Calculated properties

wurtzite CdTe
functional: SevenNet-0 (machine-learned potential)
frequency of the lowest Γ-point optical mode (negative values denote imaginary frequencies): 30.35 cm^-1